First-principles data

According to r2SCAN+rVV10, SnGeSi (P3m1, No. 156) has a near-Fermi-level density of states (DOS, window half-width ≈ 0.2 eV) of 0.032 states/eV per atom.
At the DFT (r2SCAN) level, PtAl2 (I4/mcm) shows a near-Fermi-level density of states (DOS, window half-width ≈ 0.2 eV) of 0.349 states/eV per atom.
At the DFT (LDA) level, a (110) film of AuPd (approx. thickness: 10 Å, orientation: {100} (parent cubic basis), substitution: Ag for outermost Au) (remark: doubtful) shows a near-Fermi-level density of states (DOS, window half-width ≈ 0.2 eV) of 0.797 states/eV per atom.
At the DFT-PBEsol level, a MnTaGe4(100) slab (C2/m, No. 12) (d_slab = 16.3 Å) shows a near-Fermi-level density of states (DOS, window half-width ≈ 0.2 eV) of 0.490 states/eV per atom, a spin polarization P close to the Fermi level of 0.81 % and a largest atomic spin magnetic moment of 1.728 μB.